Computed values

According to HSE06 hybrid DFT, the beryllium-scandium pair (Be_{Al}–Sc_{Al}) in w-aluminum nitride (charge +1, spin 1, about C1 symmetry, nucleus: Al with 4 N at 1.86 to 1.89 Å, 1.89 Å from the atom with the most spin) has an e²qQ/h of ²⁷Al of 3.51 MHz, an asymmetry parameter of the electric-field-gradient (EFG) tensor of 0.21, a ∫(ρ↑ − ρ↓) dV over the atom's Voronoi cell of -0.001 electrons, a s-orbital spin population in the atom's PAW sphere of -0.003 electrons, an integrated p spin density inside the atomic PAW sphere of -0.005 electrons and a d contribution to the site's PAW-sphere spin magnetisation of 0.004 electrons.

At the PBEsol on HSE06 geometries level, Ge on Al's site next to Ge on Al's site in α-Al2O3 in R-3c (charge +1, spin 1/2, about C3 symmetry, nucleus: Al with 6 O at 1.83 to 2.01 Å, 3.7 Å from the atom with the most spin, mean of 3 alike) (remark: this charge is never the stable one) shows an e²qQ/h of ²⁷Al of 2.56 MHz and a ∫(ρ↑ − ρ↓) dV over the atom's Voronoi cell of 0.003 electrons.